Simulation summary

crystal, symmetry, system, method, ε_⊥ (normal to the (001) plane) [%]
Si2W3, "P4/mbm, tetragonal", -1% (001) biaxial strain, DFT (r2SCAN), 1.196